Calculated properties

Os₃Sc₃Ge₂Si (P6̄2m) by MACE-MPA-0 (machine-learned potential) (remark: without LO-TO splitting) → highest-frequency Γ mode without LO–TO splitting 395 cm-1
Sc₄SiSe₃ (I4/mmm), [100] axis strained uniaxially by -2% by HSE → atomic volume 20 Å³/atom
Cu₆Mg₂C (Fm3̄m) by GGA-PBEsol → longitudinal sound velocity v_l (polycrystalline) 5.082 km/s, isotropic aggregate V_S 2.275 km/s, θ_D from the mean sound velocity 332.2 K
V3Al (Pm-3n) by GGA-PBEsol → atomic volume 13 Å³/atom